At the r²SCAN+rVV10 level, the band of the Si-O stretch of OH bonded to Hf and Si (one mode per cell) at the reacting site before the step O-HfCl3* + MeNH2 → O-HfCl2(NHMe)* + HCl (earlier: HfCl4 binds at O-H and loses Cl as HCl) on Q³ α-cristobalite SiO₂(101) surface (4.9 SiOH nm⁻²) (cell area 1.6 nm²) (remark: such values missed their lab check in r2SCAN+rVV10; less sure, as it couples to atoms that were held) shows a harmonic frequency of 829 cm^-1 and a harmonic freq. (deuterated, H → D) of 809 cm^-1.